Calculated properties

We ran r²SCAN+SOC on InGa2AlAsSb3 [Cm] (remark: doubtful: it includes the strain energy of another functional's geometry) and found that its energy of mixing from Ga3AlAsSb3 and In3AlAsSb3 in the Cm structure is -11.56 meV/atom.